Computed values

NiWSiO6 (P21) by r²SCAN+U => atomic volume 11 Å^3/atom
LaMnRhO4 (P-1) by r²SCAN+U => atomic volume 12 Å^3/atom
MnAl3Ge (P1) by r2SCAN => atomic volume 15 Å^3/atom
Cu2Zn (Fm-3m) by r2SCAN => atomic volume 12 Å^3/atom
Ca4Lu2Mn3Al9 (C2) by r2SCAN => atomic volume 20 Å^3/atom
MgFe4O5 (P-1) by r²SCAN+U => atomic volume 10 Å^3/atom
NiPd (P-6m2) by r2SCAN => atomic volume 13 Å^3/atom
MgFe3Cu2Al4 (P4/mmm) by r²SCAN+rVV10 => atomic volume 13 Å^3/atom
YInHfTe5 (P21/m) by r2SCAN => atomic volume 36 Å^3/atom
Co2O3 (R-3c) by r²SCAN+U => atomic volume 8 Å^3/atom
Co2MnSiO6 (P-1) by r²SCAN+U => atomic volume 10 Å^3/atom
CuGe2Sb2 (P3m1) by r²SCAN+rVV10 => atomic volume 23 Å^3/atom